Calculated properties

* amorphous InGaZnO4 of low density (5.53 g/cm³), O atom (neighbours Ga at 1.87 Å (which has 4 O), Zn at 1.89 Å (4 O), In at 2.06 Å (5 O); 3.23 Å from the defect) at an O vacancy (charge 0; the missing O was bonded to 1 Ga and 3 Zn; nearest metals Zn at 1.7 Å, Ga at 1.8 Å, Zn at 2.2 Å, Zn at 3.3 Å and Zn at 3.5 Å): r2SCAN with a full core hole (remark: such values missed their lab check; a learned potential made the glass) shift of the onset of the O K-edge absorption (relative to the same atom without the defect) -0.82 eV, shift of the centroid of the O K-edge absorption (relative to the same atom without the defect) 0.26 eV
* amorphous Ga2O3, Ga atom (with a share of the trapped electrons; neighbours O at 1.87, 1.89 and 1.92 Å; nearest metal Ga at 2.46 Å; 1.53 Å from the defect) at an O vacancy (charge 0; the missing O was bonded to 3 Ga; nearest metals Ga at 1.4 Å, Ga at 1.5 Å, Ga at 2.8 Å, Ga at 3.2 Å and Ga at 3.3 Å): r2SCAN (remark: such values missed their lab check; a learned potential made the glass) quadrupole coupling C_Q of ⁷¹Ga 15.7 MHz, field-gradient asymmetry η 0.68
* the gas-phase dissociative ionization e⁻ + ZrF4(OH2) → ZrF3(OH2) + F⁺ + 2 e⁻: CCSD(T)//ωB97X-D3(BJ) (remark: not checked against measurements) thermochemical threshold energy at 0 K 24.10 eV
* rocksalt-structured Al0.75Sc0.25N with 8.33% of its cation sites taken by Zn and 8.33% by Zr, stress-free, Al28Sc12Zr4Zn4N48 SQS supercell, one configuration: r2SCAN+rVV10 effective coordination number of Al 5.8, mean bond length of Al 2.070 Å, effective coordination number of Sc 5.8, mean bond length of Sc 2.173 Å, effective coordination number of Zn 5.7, mean bond length of Zn 2.191 Å